{"formula": "fluorite CaF2(110) with a half-Heusler ThNiSn(110) overlayer", "xc": "r2SCAN+rVV10", "work of separation [J/m^2]": 0.87, "shortest interfacial contact distance [Å]": 2.35, "interfacial dipole shift [eV]": 1.52}
{"formula": "tetragonal BaAu2O4(101) with a WC-type MoP(10-10) overlayer", "xc": "r2SCAN+rVV10", "remark": "this method failed a lab check: work of separation", "work of separation [J/m^2]": 1.66}